Simulation summary

Formula & Symmetry & Case & Theory & Remark & Formation energy with the Fermi level at midgap [eV] \\
\hline
Ag2B2SeS3 & No. 5 & N_Se, in the growth limit that most favours this defect & r²SCAN with HSE06 band edges & - & 2.04 \\
Li4Ca(BO3)2 & Pnnm & interstitial H, in the growth that favours it most & r²SCAN with HSE06 band edges & - & 1.71 \\
In2AgSbTe2 & No. 36 & Te_Sb, in the growth limit that most favours this defect & r²SCAN+rVV10 with HSE06 band edges & further charges may be stable & -0.05 \\
Bi2La4S9 & No. 62 & F_S, Wyckoff 4c, x = 0.5, y = 0.25, z = 0.61, in the chemical potential limit that most favors the defect & r²SCAN+rVV10 with HSE06 band edges & - & 0.76 \\